Computed values

r²SCAN run on AlNbCN in P3m1, trigonal, (11-20) surface plane, 8.1 Å thick film finished: work function Φ = 3.64 eV
HSE12s run on Hf2VS3Se3 in Cm, monoclinic, nanosheet, 2L (remark: doubtful: this k-mesh is coarse for a metal) finished: work function Φ = 6.68 eV
GGA-PBEsol run on Ir3Ni in I4/mmm, (100) surface, 7.5 Å film finished: work function Φ = 5.53 eV
HSE run on NbNi2 in Cmcm, orthorhombic, (100) surface plane, 7.8 Å thick film finished: work function Φ = 5.37 eV
LDA run on AuIn2 in Fm-3m, cubic, (311) surface plane, 7.9 Å thick film finished: work function Φ = 4.44 eV
N12 run on BaCo2Ga5 in Immm, orthorhombic, (010) surface plane, 10.3 Å thick film finished: work function Φ = 3.41 eV
vdW-DF3-opt1 run on Nb5Au in Cmmm, orthorhombic, (100) surface plane, 9.2 Å thick film finished: work function Φ = 4.69 eV
GGA-PBEsol run on NbTi2SiC4 in P3m1, trigonal, (11-20) surface plane, 8.1 Å thick film finished: work function Φ = 3.58 eV